Simulation summary

molybdenum aluminum silicide (Mo3Al2Si4) (space group No. 5) was studied in isotropic Eliashberg theory in r2SCAN, where its isotropic Eliashberg Tc equals 0.6 K.